DFT results

tetragonal Sc₅Co₂Ir (I4/mcm) by DFT (r2SCAN) -> magnetic moment 0.0 μB per atom
orthorhombic MoNiP (Pnma) by DFT (r2SCAN) -> magnetic moment 0.0 μB per atom
triclinic Pb₂Te₅ (P1) by r2SCAN+rVV10 -> magnetic moment 0.0 μB per atom
cubic ordered InAs₀.₈₇₅P₀.₁₂₅ (F4̄3m) by r2SCAN+rVV10 -> magnetic moment 0.0 μB per atom